CuMg₂Ba in Cmcm, #63
functional: r2SCAN
magnetic moment per atom: 0.00 μ_B/atom

Tm5Y11O24 in P1
functional: r2SCAN
remark: 4f moments left out
magnetic moment per atom: 0.00 μ_B/atom

Sn₂NiLi in R3m, #160
functional: r2SCAN
magnetic moment per atom: 0.00 μ_B/atom

Sb₂TeSe₂ in R3̄m, #166
functional: HSE06+D3
magnetic moment per atom: 0.00 μ_B/atom

Bi₄In₄K₃ in Immm, #71
functional: r2SCAN+rVV10
magnetic moment per atom: 0.00 μ_B/atom

CrO₅P in P4/n, #85
functional: r2SCAN+U+rVV10
magnetic moment per atom: 0.14 μ_B/atom

VAs₆O₁₂ in R3̄, #148
functional: r2SCAN
magnetic moment per atom: 0.00 μ_B/atom

ScNa₃Br₆ in P2₁/c, #14
functional: HSE06
magnetic moment per atom: 0.00 μ_B/atom